Simulation summary

Zn₃Mg₄O₇(112̄0) (P6₃, #173) was studied in r2SCAN meta-GGA, where its surface energy equals 1.34 J/m2.
Al₂NbHf(111) (I4/mmm, #139) was studied in r2SCAN meta-GGA, where its surface energy equals 2.08 J/m2.